| Crystal | Space group | Theory | Result |
|---|---|---|---|
| orthorhombic SrMgO2 | Pnma, No. 62 | r²SCAN | quadrupole coupling size (Mg) 6.88 MHz; highest NQR line (Mg) 2.02 MHz |
| tetragonal ZrPt7Si2 | I4/mmm, No. 139 | r²SCAN | shear modulus 88.9 GPa; Young's modulus 237 GPa; Poisson ratio 0.33; density 15.9 g/cm³; hydrostatic bulk modulus 234 GPa; universal anisotropy index 0.45 |
| monoclinic Mg3PdIn | C2/m, No. 12 | r²SCAN | unscreened plasma energy of free electrons 5.03 eV; least unscreened plasma energy over polarisations 4.23 eV; lowest plasmon 11.29 eV; plasmonic quality −ε1/ε2 at 633 nm 0.37; sunlight absorbed by an opaque piece 30 %; daylight through a 10 nm film 19 % |
| monoclinic CsBiP2S6 | P21, No. 4 | r2SCAN+rVV10 | hole mass (at 17° from the normal to the ab plane) 2.3 m_e; hole mass (along b) 5.5 m_e; hole mass (at 17° from a) 6.2 m_e |
| PaI2Br2 | Cmmm | r2SCAN+rVV10 | magnetisation 0.059 T |
| rhombohedral Sc4MgRh2 | R-3m, No. 166 | r²SCAN | mean Bader basin volume (Sc) 13.1 Å³; mean Bader basin volume (Mg) 7.0 Å³; mean Bader basin volume (Rh) 40.2 Å³ |
| tetragonal Y5Ag2Sb | I4/mcm, No. 140 | r²SCAN | mean Bader charge (Y) 1.36 e; mean Bader charge (Ag) -2.12 e; mean Bader charge (Sb) -2.25 e |
| cubic CoPtSi | F-43m, No. 216 | r²SCAN | states at Fermi level with spin-orbit coupling 0.40 per eV per atom; cohesive energy with spin-orbit coupling 5.29 eV/atom |
| orthorhombic Pd2GeSi | Pmc21, No. 26 | r²SCAN | unscreened plasma energy of free electrons 5.22 eV; least unscreened plasma energy over polarisations 4.73 eV; lowest plasmon 18.40 eV; sunlight absorbed by an opaque piece 43 %; daylight through a 10 nm film 22 %; width of hyperbolic range 0.00 eV |
| NaCdNpBr6 | P-31c | r2SCAN+U | magnetisation 0.16 T |
| tetragonal Ni6SiAs | P4/mmm, No. 123 | r²SCAN | volume 10.8 Å³/atom |
| orthorhombic CaLa2PtAl3Ge2 | Amm2, No. 38 | r²SCAN | electrons per atom (filled shells, La 5d) 2.3; band centre from the Fermi level (filled shells, La 5d) -2.72 eV; electrons per atom (filled shells, La 4f) 0.2; band centre from the Fermi level (filled shells, La 4f) -2.03 eV; electrons per atom (filled shells, Pt 5d) 8.9; band centre from the Fermi level (filled shells, Pt 5d) -4.13 eV |
| monoclinic La4IrTeS2 | P2/m, No. 10 | r2SCAN+rVV10 | colour CIELAB (L*) 59; colour CIELAB (a*) -5; colour CIELAB (b*) -7; colour CIELAB (C*) 9 |
| trigonal Ba6PdAs | P-31c, No. 163 | r²SCAN | hydrostatic bulk modulus 13.6 GPa |
| orthorhombic Mg3TiAu4 | Pmmm, No. 47 | r²SCAN | nearest neighbours (Mg–Au) 2.81 Å; nearest neighbours (Ti–Au) 2.81 Å |
| tetragonal Cs4TeO5 | I4, No. 79 | r²SCAN | electron density of states mass 0.54 m_e; effective density of conduction states at 300 K 9.9e+18 per cm³; distance to the next conduction band 2.09 eV; hole density of states mass 22 m_e; effective density of valence states at 300 K 2.7e+21 per cm³; distance to the next valence band 0.49 eV |
| tetragonal RaCeMn2O5 | P4/mmm, No. 123 | r2SCAN+U | site moments (Ce) 0.70 μB |
| Mo6Mn6P7 | P-6 | r²SCAN | nearest neighbours (Mn–P) 2.31 Å; nearest neighbours (Mo–P) 2.43 Å |
| monoclinic YIr3P2 | C2/m, No. 12 | r²SCAN | mean Bader basin volume (Y) 13.7 Å³; mean Bader basin volume (Ir) 17.8 Å³; mean Bader basin volume (P) 13.5 Å³ |
| triclinic BeCrSnF6 | P1, No. 1 | r2SCAN+U+rVV10 shifted to the HSE06 gap | onset of direct absorption at 1 per μm 4.12 eV; theoretical onset above band gap 0.17 eV; onset of direct absorption at 10 per μm 6.35 eV; direct absorption at 589 nm 0.00 per μm; efficiency of an ideal solar cell 0.5 μm thick by direct absorption 0.0 % |
| tetragonal Ti4Nb3Bi | P4/mmm, No. 123 | r²SCAN | mean Bader charge (Ti) 0.78 e; mean Bader charge (Nb) -0.62 e; mean Bader charge (Bi) -1.26 e |
| monoclinic MnNiAs4 | P2/m, No. 10 | r²SCAN | elastic constant (C46) -6.8 GPa |
| cubic ZnIn5Se8 | F-43m, No. 216 | r2SCAN+rVV10 | colour CIELAB (L*) 57; colour CIELAB (a*) -1; colour CIELAB (b*) -8; colour CIELAB (C*) 8 |
| Sr2InGe | P21/m | r²SCAN | resistivity times mean free path along worst axis 115 ×10⁻¹⁶ Ω m² |